{"formula": "monoclinic Na₈HgCd₃Br₁₆", "sg": "Pm", "xc": "r²SCAN+rVV10", "E_form [eV atom⁻¹]": -1.39}
{"formula": "InP grown in a hydrogen ambient (10^−1 bar, 475 °C, anion share 0.33) with Zn at a doping level of 10^18.3 cm⁻³ and given a post-growth anneal at 475 °C", "xc": "HSE (33% exact exchange) defect energies in mass action", "decimal logarithm of the hole number density per cubic centimetre": 17.05, "log₁₀ of the concentration of compensating charges in cm⁻³": 17.84}
{"formula": "tetragonal CrGeTe₂", "sg": "P4/mmm", "xc": "r²SCAN+rVV10", "crystallographic density Dx [g/cm3]": 6.43, "energy above the convex hull of competing phases [meV/atom]": 140, "E_coh per atom [eV atom⁻¹]": 3.38, "D(EF) [per eV per atom]": 0.24}
{"formula": "gamma-Nb4N3", "sg": "I4/mmm", "xc": "PBE", "atomic volume [A^3/atom]": 12.0}
{"formula": "orthorhombic Ca₂DySi₃(301) slab", "sg": "Pnma", "xc": "r2SCAN", "electron work function [eV]": 2.17}
{"formula": "tetragonal ZrVGe", "sg": "I4/mmm", "xc": "r2SCAN", "crystallographic density Dx [g/cm3]": 6.94, "energy above the convex hull of competing phases [meV/atom]": -87, "E_coh per atom [eV atom⁻¹]": 5.50, "D(EF) [per eV per atom]": 0.34}
{"formula": "trigonal ScTi₁₀As₁₂", "sg": "P3m1", "xc": "r2SCAN", "crystallographic density Dx [g/cm3]": 5.72, "energy above the convex hull of competing phases [meV/atom]": 34, "E_coh per atom [eV atom⁻¹]": 4.74, "D(EF) [per eV per atom]": 0.48}
{"formula": "La2Pt2In", "sg": "P4/mbm", "xc": "r2SCAN", "atomic volume [A^3/atom]": 24.8}
{"formula": "CH3|Ge3Si1|Cl with 10×10¹² holes per cm²", "xc": "Our DFT code (LDA, charged gate)", "Stark shift ΔEg [meV]": 12, "gate voltage Vg [V]": 0.0716}
{"formula": "tetragonal ScNbO₄", "sg": "I4₁md", "xc": "r2SCAN", "net magnetic moment μ [μB/atom]": 0.00}
{"formula": "cubic HfOS(201) slab", "sg": "P2₁3", "xc": "r2SCAN", "surface energy per unit area [J/m2]": 1.14}
{"formula": "ScSbO4", "sg": "I41md", "xc": "r2SCAN", "crystallographic density Dx [g/cm3]": 5.39, "energy above the convex hull of competing phases [meV/atom]": 23, "E_coh per atom [eV atom⁻¹]": 5.52}
{"formula": "cubic BaSi₂", "sg": "P4₃32", "xc": "PBE", "crystallographic density Dx [g/cm3]": 4.18, "energy above the convex hull of competing phases [meV/atom]": 7, "E_coh per atom [eV atom⁻¹]": 4.04, "D(EF) [per eV per atom]": 0.05, "experiment": "BaSi2 (orthorhombic BaSi2 type, Pnma): density 3.68 g/cm³"}
{"formula": "orthorhombic ZnAl₃As₃I₂", "sg": "C222₁", "xc": "r²SCAN+rVV10", "atomic volume [A^3/atom]": 27.0}
{"formula": "BaScSnSe", "sg": "Cmcm", "xc": "r2SCAN", "E_form [eV atom⁻¹]": -1.39}
{"formula": "solid solution of 50 mol% GaP in GaAs, Be-doped at a level of 10^18.95 cm⁻³, after growth at 1000 °C with anion share 0.45", "xc": "Our DFT code (r²SCAN)", "remark": "in holes, at the solubility limit", "log10 doping limit (cm⁻³)": 20.54}
{"formula": "Pb2CdTeO6", "sg": "R-3", "xc": "r²SCAN+rVV10", "crystallographic density Dx [g/cm3]": 8.95, "energy above the convex hull of competing phases [meV/atom]": 8, "E_coh per atom [eV atom⁻¹]": 4.05, "experiment": "Pb2CdTeO6 (monoclinic): density 8.932 g/cm³ (calculated from X-ray cell)"}
{"formula": "triclinic NaBaNiF₇", "sg": "P1̄", "case": "spin polarization neglected", "xc": "r²SCAN+U", "E_form [eV atom⁻¹]": -2.71}
{"formula": "niobium-doped WSe₂ with a dopant concentration of 10^18.3 cm⁻³, grown at 480 °C and anion share 0", "xc": "VASP (PBEsol with hybrid band edges)", "remark": "an upper limit", "log₁₀ of the concentration of compensating charges in cm⁻³": 12}
{"formula": "tetragonal UWO₆(110) slab", "sg": "P4", "xc": "r2SCAN", "ionisation potential from a semi-local functional [eV]": 8.94, "E_vac − E_CBM (semilocal DFT) [eV]": 6.82}
{"formula": "hexagonal Ti₄GeN₃", "sg": "P6₃/mmc", "xc": "r2SCAN", "crystallographic density Dx [g/cm3]": 5.73, "energy above the convex hull of competing phases [meV/atom]": 10, "E_coh per atom [eV atom⁻¹]": 6.24, "D(EF) [per eV per atom]": 0.45}
{"formula": "CuI with 10% CuBr, doped with 10^15 cm⁻³ S, grown at 180 °C with anion share 0.72", "xc": "HSE (33% exact exchange) defect energies in mass action", "decimal logarithm of the hole number density per cubic centimetre": 19.43, "solid solubility as log10(atoms/cm³)": 16.89, "supersaturation (μ − μ_sat) [eV]": -0.170}
{"formula": "tetragonal Li₂BaCaH₆", "sg": "P4/mmm", "xc": "r2SCAN", "crystallographic density Dx [g/cm3]": 2.95, "E_coh per atom [eV atom⁻¹]": 2.70}
{"formula": "triclinic Rb₆Na₂Nb₂O₉", "sg": "P1̄", "xc": "r2SCAN", "net magnetic moment μ [μB/atom]": 0.00}
{"formula": "cubic Be₄P₆N₁₂Te", "sg": "I4̄3m", "xc": "r2SCAN", "net magnetic moment μ [μB/atom]": 0.00}
{"formula": "Cd(IO3)2", "sg": "Fdd2", "xc": "r²SCAN+rVV10", "E_form [eV atom⁻¹]": -0.60}
{"formula": "GaAs, doped with 10^18.15 cm⁻³ Zn, grown at 900 °C with anion share 0.45", "xc": "VASP (PBEsol)", "decimal logarithm of the hole number density per cubic centimetre": 18.12, "acceptor level above the valence band maximum [eV]": 0.0212, "log₁₀ of the concentration of compensating charges in cm⁻³": 14.11, "supersaturation (μ − μ_sat) [eV]": -1.09}
{"formula": "trigonal ZnInIO₆", "sg": "P312", "xc": "HSE06", "calculated minimum vertical gap between the valence and conduction bands [eV]": 2.70}
{"formula": "orthorhombic KVO₂(OH)₂", "sg": "Fdd2", "xc": "HSE06", "calculated E_gap [eV]": 5.40}
{"formula": "Sn2Nb3S6", "sg": "P-62m", "xc": "r2SCAN", "net magnetic moment μ [μB/atom]": 0.00}
{"formula": "MgCu2-type ThRu₂", "xc": "r2SCAN", "remark": "the magnetic order is undecided", "largest atom-resolved magnetic moment [Bohr magnetons]": 0.26, "magnetisation μ0M [T]": 0.10, "absolute spin polarisation at the Fermi level [%]": 46, "magnetic energy difference ΔE = E_other − EFM (lowest-energy other order) [meV per magnetic atom]": 3}
{"formula": "hexagonal LaB₂(112̄1) slab", "sg": "P6/mmm", "case": "different surface termination", "xc": "PBE", "surface energy per unit area [J/m2]": 1.00}